{"formula": "double perovskite Ba2GdNbO6(110)", "sg": "I4/m", "case": "O termination above 2 Ba and, on the other side, O termination above GdNbO2", "xc": "DFT (r2SCAN)", "γ_avg [J m⁻²]": 1.02, "occupied surface-state energy relative to the VBM [eV]": 0.55, "tensile surface stress averaged over both faces and all in-plane directions [N/m]": 1.2}